| Formula | Method | Result |
|---|---|---|
| gas-phase addition Nb((CH3)3CN)(N(CH3)2)3 + SiH2Cl2 -> Nb(SiH2ClNC(CH3)3)(N(CH3)2)3Cl | ωB97X-D3(BJ) | Hirshfeld charge q_Nb in reactant 1 0.78 e; R_Si–Cl (reacting bond in reactant 2) 2.04 Å; Mayer bond order of the second reactant's reacting silicon–chlorine bond 1.18; Hirshfeld charge on Si in the second reactant 0.35 e |
| gas-phase oxidative addition NbHCp2 + H2O → NbH2Cp2(OH) | ωB97X-D3(BJ) | Hirshfeld charge q_Nb in reactant 1 0.39 e; R_O–H (reacting bond in reactant 2) 0.96 Å; Mayer bond order of the second reactant's reacting oxygen–hydrogen bond 1.00; Hirshfeld charge on O in the second reactant -0.33 e |
| the gas-phase oxidative addition NbCp(CO)3 + HI → NbHCpI(CO)3 | ωB97X-D3(BJ) | Hirshfeld charge q_Nb in reactant 1 0.40 e; R_I–H (reacting bond in reactant 2) 1.61 Å; Mayer bond order of the second reactant's reacting iodine–hydrogen bond 0.99; Hirshfeld charge on I in the second reactant -0.06 e |